Task: estimate the r²SCAN result for HfSiCSn in R3m.
Answer: formation energy from the elements 0.52 eV atom⁻¹

Q: What does PBEsol give for orthorhombic ScIn2AlN4 (scandium indium aluminum nitride) in Cmmm?
A: The θ_D from elastic constants is 624.4 K.

Q: What does PBEsol+SOC give for hexagonal ScCo3B2 (scandium cobalt boride) in P6/mmm?
A: The near-Fermi-level density of states (DOS, window half-width ≈ 0.2 eV) is 0.531 states/eV per atom.

Q: What does LAK give for PbAlBHfSe6 in R3?
A: The m_h* (harmonic average over directions) is 0.754 m0.

Q: What does HISS give for NbRu3 in P63/mmc?
A: The calculated energy gap is 0.00 eV.
Experimentally, NbRu3 (phase not stated) has a band gap of 0 eV (a metal, no gap).

Q: What does rev-vdW-DF2 give for tetragonal ScPt2Sn intermetallic in I4/mmm?
A: The near-Fermi-level density of states (DOS, window half-width ≈ 0.2 eV) is 0.526 states/eV per atom and the average v_F is 6.046 10⁵ m/s.

Task: estimate the HSE06 result for SnO2 in P42/nmc.
Answer: calculated energy gap 2.63 eV
When SnO2 (P42/mnm) is measured, the band gap is 3.6 eV (bulk).

Q: What does PBEsol give for TaAl in Cmcm?
A: The volume per atom is 16.4 Å³/atom.

Task: estimate the r²SCAN result for hexagonal Mg2PtSi (magnesium platinum silicide) in P63/mmc (lattice parameters set to Mg2PtAl values).
Answer: room-temperature resistivity 15.1 μΩ-cm

Task: estimate the PBEsol result for orthorhombic CuZn2Al intermetallic in Pmmn.
Answer: calculated energy gap 0.00 eV

Task: estimate the r²SCAN result for K2Li2TiS4 in C222.
Answer: lowest zone-center optical phonon frequency (negative if imaginary) 30.59 cm⁻¹, relative permittivity ε_r (electronic contribution, averaged over directions) 3.587 and directionally averaged long-wavelength refractive index 1.894

Q: What does LDA give for cubic TiNb3 intermetallic in Fm-3m?
A: The near-Fermi-level density of states (DOS, window half-width ≈ 0.2 eV) is 1.757 states/eV per atom and the average v_F is 4.193 10⁵ m/s.

Task: estimate the PET-OMat-S (machine-learned potential) result for cubic VCo3Te4 (vanadium cobalt telluride) in P-43m.
Answer: polycrystalline longitudinal sound velocity 2.532 km/s, S-wave velocity of the polycrystalline material 1.097 km/s and θ_D from elastic constants 129.7 K

Q: What does r2SCAN+rVV10 give for Co2N in Pnnm (+3.6% shear strain between [001] and [100])?
A: The calculated energy gap is 0.00 eV.

Task: estimate the PBEsol result for orthorhombic Ta2Mo2CN in Imm2.
Answer: room-temperature resistivity 28.5 μΩ-cm

Q: What does HSE06 give for rhombohedral BaPt2Cd intermetallic in R-3m?
A: The incompressibility is 58 GPa.

Task: estimate the PET-OMat-S (machine-learned potential) result for monoclinic Pb4Cd2S3Se3 in C2/m (+2.25% [010] uniaxial strain, lateral dimensions fixed).
Answer: lowest zone-center optical phonon frequency (negative if imaginary) -48.10 cm⁻¹

Task: estimate the mBEEF result for trigonal AuSbAs in P3m1 (remark: doubtful).
Answer: average v_F 9.389 10⁵ m/s

Task: estimate the r²SCAN result for orthorhombic MoRh intermetallic in Cmmm.
Answer: volume per atom 14.7 Å³/atom

Q: What does SCAN+rVV10 give for trigonal InGa3N3As in P3m1 (remark: doubtful: the cell isn't fully relaxed)?
A: The formation energy from the elements is -0.20 eV atom⁻¹.

Q: What does r²SCAN give for cubic W2ZnO4 (tungsten zinc oxide) in Fd-3m (-1.5% (111) biaxial strain)?
A: The volume per atom is 11.0 Å³/atom.

Q: What does PBEsol give for Ta2WNbC2 in Pm (remark: without LO-TO splitting)?
A: The highest optical phonon frequency at Γ is 696 cm⁻¹.

Task: estimate the r²SCAN result for monoclinic Ta4NiIr7 intermetallic in C2/m (+2% (001) biaxial strain).
Answer: a 8.027 angstrom, unit-cell parameter b 7.762 angstrom, unit-cell parameter c 6.218 angstrom, volumetric mass density 19.27 g/cc, average distance from each atom to its closest neighbor 2.699 angstrom and shortest center-to-vertex distance in the Ni coordination polyhedron 2.697 angstrom

Q: What does r²SCAN give for tetragonal Ca2YGa3 intermetallic in P4/mmm?
A: The volume per atom is 23.7 Å³/atom.

Q: What does PET-OMAD-S (machine-learned potential) give for tetragonal CdHgZn2Te4 (cadmium mercury zinc telluride) in P-42m?
A: The stiffness matrix element C44 is 24.17 GPa, the Poisson's ratio (Voigt–Reuss–Hill average) is 0.324, the polycrystalline longitudinal sound velocity is 3.230 km/s, the S-wave velocity of the polycrystalline material is 1.648 km/s and the θ_D from elastic constants is 174.9 K.

Q: What does vdW-DF2 give for Hf3WO8 in Immm (on the lattice of Ir3WO8)?
A: The calculated energy gap is 0.00 eV.

Task: estimate the LDA result for Si2GeSn in Cm.
Answer: volume per atom 24.0 Å³/atom

Task: estimate the r²SCAN result for monoclinic V2Pd8NiRu intermetallic in C2/m (+0.8% uniaxial deformation along [010]).
Answer: volume per atom 14.0 Å³/atom

Q: What does MACE-MPA-0+D3(BJ) (machine-learned potential) give for monoclinic Na2LaBiTeS3 in Pm (+0.5% uniaxial deformation along [001])?
A: The volume per atom is 26.0 Å³/atom.

Q: What does AM05 give for Ba2LiAgP2 in C2/m?
A: The m_h* (harmonic average over directions) is 0.228 m0.

Task: estimate the PBEsol result for rhombohedral BaSiF6 in R-3m (+2% uniaxial deformation along [0001]) (remark: without LO-TO splitting).
Answer: highest optical phonon frequency at Γ 695 cm⁻¹

Q: What does PET-MAD-S 1.6 (machine-learned potential) give for tetragonal Nb3Si2 (niobium silicide) in P4/mbm?
A: The volume per atom is 15.9 Å³/atom.